DFT results

formula & space group & functional & result & measured \\
\hline
tetragonal Be12Cr & I4/mmm & PBE & theoretical band gap 0.00 eV & band gap 0 eV (a metal, no gap) \\
AsSbSe2Te & R3m & LDA & volume 25.2 Å³ per atom & - \\